Ge on Al's site next to a vacancy of N in wurtzite AlN (P63mc) (net spin 0 μB at charge +2 and 1 μB at charge +1) was studied in r2SCAN + one-dimensional multiphonon theory with HSE06 coupling (remark: from an extrapolated curve; other routes probably dominate; such values missed their lab check badly, and real capture can be far faster), where its direct multiphonon capture cross-section at 300 K (electron capture at charge +2) equals 1.8e-19 cm².
Within r²SCAN, interstitial Sn in Ta2C (P-3m1) is found to have a Bader charge of Sn of -0.86 e, a magnetic moment of Sn of 0 μB, a relaxation volume of 24.3 Å³ and a shortest Sn-Ta distance of 2.45 Å.
Within HISS, Si on the La site in hexagonal lanthanum oxide (P-3m1, no. 164) (net spin 1 μB at charge 0 and 0 μB at charge -1, in a metastable form at charge -1) (remark: one charge is never the lowest (negative U); depends on the cell's size; such values missed their lab check) is found to have a vertical photoionization energy (electron release from charge -1) of 1.15 eV.
gaseous Fe(iPr-amd)2 (name: bis(N,N'-diisopropylacetamidinato)iron) was studied in PBE0-D3(BJ)//ωB97X-D3(BJ), where its electronic energy of the triplet relative to the quintet equals 0.62 eV.
Within harmonic transition-state theory on r2SCAN+rVV10//rev-vdW-DF2, HCOOH* dissociation to HCO* + OH* on Mo(110) with 2.3 acac/nm² preadsorbed (1.75 nm² cell, acac: acetylacetonate) (remark: the same calculation in rev-vdW-DF2 missed its lab check on clean surfaces' barriers; the layer has a lower arrangement that the search missed; any barrier to entering the layer is left out) is found to have a log10 of the reaction probability per collision from the gas (300 °C, if the layer doesn't block it) of 0.0.
CH3NC* dissociation to CH2NC* + H* on the RuAl(110) surface exposing both Al and Ru was studied in rev-vdW-DF2, where its C-H distance in the transition state (breaking bond) equals 1.75 Å, its magnitude of the transition state's imaginary frequency (rigid slab) equals 479 cm-1, its net Bader charge on the adsorbate in the transition state equals -0.91 e and its zero-point correction to the forward barrier equals -0.19 eV.
SiHCl3* → SiCl3* + H* on TaSi2(10-12), Si-terminated, 7.9 CH3O nm⁻² precoverage (1.53 nm² cell) was studied in rev-vdW-DF2 (remark: this method missed its lab check on clean surfaces' barriers; the layer has a lower arrangement that the search missed; the surface itself rearranges; counts from the reactant's rearranged layer; the search may have missed a lower arrangement of the layer; may include a further rebuilding of the surface; the barrier may be too low, as DFT didn't follow the whole path), where its energy of the transition state relative to the gas-phase reactant equals 0.10 eV.
Within PBEsol on HSE06 geometries, Ru on Ti's site in tetragonal SrTiO3 (I4/mcm) (charge +2, spin 1, about C1 symmetry, nucleus: Ti with 6 O at 1.88 to 2.01 Å, 3.93 Å from the atom with the most spin) (remark: hardly checked against measurements for such a metal; some of the distortion may be the host's own) is found to have an isotropic ⁴⁷Ti hyperfine coupling a of 0.72 MHz and an axial ⁴⁷Ti hyperfine coupling b (A∥ = a + 2b) of -0.05 MHz.